With r²SCAN+rVV10, we obtain for a film of δ-NbN(100) on cubic SrSe(100) (remark: this method failed a lab check: work of separation) a separation work of 0.765 J/m².
With r²SCAN+rVV10, we obtain for a film of fcc Au(111) on rhombohedral ZnTiO3(0001) (remark: this method failed a lab check: work of separation) a separation work of 1.04 J/m².